DFT results

BN (boron nitride) (space group F-43m, #216), substitutional vanadium impurity at the B site, charge -1, spin 3/2, about C3v symmetry, nucleus: N with 3 B at 1.50 Å and 1 V at 1.85 Å, 1.85 Å from the atom with the most spin / PBEsol on HSE06 geometries / ¹⁴N isotropic hyperfine coupling constant -0.73 MHz / nitrogen-14 anisotropic hyperfine parameter (A∥ − a)/2 0.58 MHz / ¹⁴N nuclear quadrupole coupling constant -2.86 MHz / net unpaired spin inside the atomic Voronoi polyhedron 0.054 electrons
AlN (aluminum nitride), Na<sub>Al</sub>, charge 0, spin 1, about Cs symmetry, nucleus: N with 3 Al at 1.88 to 1.91 Å and 1 Na at 2.21 Å, with the most spin, mean of 2 alike / PBEsol on HSE06 geometries / ¹⁴N isotropic hyperfine coupling constant 6.28 MHz / nitrogen-14 anisotropic hyperfine parameter (A∥ − a)/2 13.3 MHz / ¹⁴N nuclear quadrupole coupling constant 3.73 MHz / net unpaired spin inside the atomic Voronoi polyhedron 0.572 electrons